NbW3Se8 (niobium tungsten selenide) (No. 44), point defect Sb_W (site 1 of 2), 1 in 6 by r2SCAN+rVV10 => substitution energy 3.5 eV
chalcopyrite AgInS2 (No. 122), point defect Ga_In, 1 in 10 by DFT (PBEsol) => substitution energy -0.3 eV
Cs2Cu2ZrTe4 (cesium copper zirconium telluride) (No. 21), point defect Sc_Zr, 1 in 4 by r2SCAN meta-GGA => substitution energy 0.3 eV
YAP (YAlO3), point defect Ta_Y, 1 in 8 by mBEEF (remark: doubtful: it includes the strain energy of another functional's geometry) => substitution energy 7.2 eV
Mg6ZnAl (P-6m2), Hg substituting for Al, 1 in 6 by HSE06 hybrid DFT (remark: doubtful: it includes the strain energy of another functional's geometry) => substitution energy -0.7 eV
rock-salt CdSe, point defect Sn_Se, 1 in 16 by HSE06 hybrid DFT (remark: doubtful: it includes the strain energy of another functional's geometry) => substitution energy 3.5 eV
intermetallic HfTaNi6 (No. 187), point defect Al_Ni (site 1 of 2), 1 in 18 by DFT (PBEsol) => substitution energy 0.5 eV
L12-ordered Au3Cu, point defect Co_Au, 1 in 24 by PET-OMat-S (machine-learned potential) => substitution energy 0.8 eV
CaNiN (calcium nickel nitride) (No. 131), point defect B_N, 1 in 8 by HSE06 hybrid DFT => substitution energy 2.1 eV
Mg2Cd3S3Te2 (Cm), As substituting for S (site 2 of 3), 1 in 9 by TM (remark: doubtful: it includes the strain energy of another functional's geometry) => substitution energy 2.0 eV
KNbO3 (potassium niobium oxide) (No. 6), point defect La_K, 1 in 6 by mBEEF (remark: doubtful: it includes the strain energy of another functional's geometry) => substitution energy -2.7 eV
intermetallic HfNiAuAl (No. 164), point defect Zr_Hf, 1 in 8 by MS-PBEl (remark: doubtful: it includes the strain energy of another functional's geometry) => substitution energy -0.1 eV
Cd5ZnSe5Te (Pmm2), Sb substituting for Cd (site 5 of 5), 1 in 10 by r2SCAN+D3(BJ)-ATM (remark: doubtful: it includes the strain energy of another functional's geometry) => substitution energy 3.0 eV
Cu2ZnGeTe4 (No. 82), point defect Pt_Zn, 1 in 4 by HSE06 hybrid DFT (remark: doubtful: it includes the strain energy of another functional's geometry) => substitution energy 1.4 eV
WC-type WN, point defect Al_W, 1 in 18 by r2SCAN+SOC (remark: doubtful: it includes the strain energy of another functional's geometry) => substitution energy -2.1 eV
intermetallic Zr5Pb3 (No. 193), point defect Ti_Zr (8-fold site), 1 in 20 by PET-MAD-S 1.6 (machine-learned potential) => substitution energy 0.3 eV
Rb2NaAs (rubidium sodium arsenide) (No. 194), point defect Te_As, 1 in 8 by DFT (PBEsol) => substitution energy -1.2 eV
CaPt7Sb2P2 (No. 139), point defect Pb_Sb, 1 in 4 by SCAN+rVV10 (remark: doubtful: it includes the strain energy of another functional's geometry) => substitution energy 0.5 eV
1T-TiS2 (P-3m1), Na substituting for Ti, 1 in 9 by DFT-LDA (remark: doubtful: it includes the strain energy of another functional's geometry) => substitution energy 5.1 eV
D022 VAl3, point defect Sn_Al (site 2 of 2), 1 in 27 by HSE06 hybrid DFT => substitution energy 1.3 eV
In3Al2As2Sb3 (No. 8), point defect Zn_Al (site 2 of 2), 1 in 6 by r2SCAN meta-GGA => substitution energy 0.3 eV
Nb4C2SiGe (No. 187), point defect O_C, 1 in 8 by DFT (PBEsol) => substitution energy -1.4 eV
SrTa4O11 (strontium tantalum oxide) (No. 182), point defect Bi_Ta (site 1 of 2), 1 in 8 by r2SCAN-L (remark: doubtful: it includes the strain energy of another functional's geometry) => substitution energy 7.9 eV
intermetallic TaNb2Mo3 (No. 65), point defect Mn_Mo (next to 4 Mo and 4 Nb), 1 in 12 by DFT (PBEsol) => substitution energy 0.5 eV